O vacancy near the SiO2/polar-GaN interfaces, 3.0 Å into the amorphous SiO2 from interface 1, the Ga face, (0001), of GaN against SiO2, total charge 0, reaction: among the atoms of Si-Si + a free H atom, a step that breaks Ga-O and forms Si-H
functional: HSE
remark: one path at one site in one model; a more direct path may be much lower; a doubtful saddle; no saddle lies above both ends; not checked against measurements
reverse reaction barrier: 0.65 eV

a shorted capacitor of wurtzite Ga0.67Sc0.33N (0001) between W(110) electrodes, 8 cation planes thick, ordered alloy with zigzag chains of the rarer cation, bcc W strained to fit the film, single domain, planes counted from the interface that the polarization points away from
functional: r²SCAN+rVV10
remark: not checked against measurements; an interface reacted
mean QTAIM charge of the cations in cation plane 7: 1.69 e
mean QTAIM charge of the cations in cation plane 8: 1.34 e

hydroxyl-terminated α-Al2O3(0001) (15.3 μ-OH/nm²), band of the torsion of CH3 bonded to Si (mixed with the skeletal bend at OH bonded to two Al; skeletal bend at Al bonded to six O; 4 modes per cell) at the reacting site before the step O-SiMe3* + Al2Me6 → O-Al2Me5* + SiMe4 (earlier: SiMe3(NMe2) binds at O-H and loses NMe2 as HNMe2), in-plane cell area of 1.4 nm²
functional: r²SCAN+rVV10
remark: such values missed their lab check in r2SCAN+rVV10; less sure, as it couples to atoms that were held
intensity-weighted mean harmonic frequency: 343 cm⁻¹
vibrational wavenumber in the harmonic approximation with hydrogen exchanged for deuterium: 299 cm⁻¹

Ti2N [P42/mnm], P migration by the interstitial mechanism, at rest P takes a site of N and pushes that atom out, at the highest saddle for diffusion in three dimensions, P next to 6 Ti and 1 N, host N displaced off the lattice sites
functional: r²SCAN
energy quantum of the softest of the three localised phosphorus vibrations with the host held fixed: 38 meV
energy quantum of the second-highest of the three localised phosphorus vibrations with the host held fixed: 47 meV
ħω_max of the three P modes (fixed host): 71 meV

InGaZnO4 [P2/m], Ga_{Zn}–V_{Zn} complex, ordered cations, spin moment of 1 μB in the +2 charge state and 0 μB in the +1 charge state
functional: HSE
remark: one charge is never the lowest (negative U); such energies were too low in their lab check
vertical emission energy for radiative electron capture at charge state +2: 0.42 eV
E_opt (vertical), hole photoionization to the valence band from charge +2: 2.60 eV

beta-Si3N4 [P6_3/m], P_{Si}–Ti_{Si} complex, charge 0, spin 1/2, about C1 symmetry, nucleus: P with 4 N at 1.58 to 1.67 Å, part of the defect, 3.01 Å from the atom with the most spin
functional: HSE
remark: the isotropic part lacks core polarization
isotropic ³¹P hyperfine coupling constant: 110 MHz
³¹P anisotropic hyperfine coupling constant b (A∥ = a + 2b): 5.17 MHz

an extra O atom in amorphous Ni55W45, mean over cells, no tunneling
functional: PBEsol + harmonic transition-state theory on rescaled r²SCAN geometries and vibrations
remark: not checked against measurements; the glass itself settled at a site, which makes this unsure; a cell of the glass isn't fully settled; the settled glass's own saddles weren't calculated, which makes the barrier unsure; a most stable site has a host atom moved to another place, and a lower one may have been missed; for H in metallic glasses such barriers are mostly above the measured ones; a learned potential made the glass; may be off by several orders of magnitude
base-10 logarithm of the diffusivity in m²/s at 25 °C: -39.4
base-10 logarithm of the diffusivity in m²/s at 100 °C: -32.9
base-10 logarithm of the diffusivity in m²/s at 400 °C: -21.3

bare wurtzite ZnO(10-10), ordered monolayer of the alcohol C8H18O (R-OH → RO* + H*, R = octyl, H* on a surface anion), 3.98 molecules per nm², 2 per cell
functional: rev-vdW-DF2
remark: this kind of calculation missed its lab check; such tilts were far too large; protons moved, so the layer isn't quite the equation's product
mean θ_tilt (tail axis to surface normal): 47.5 °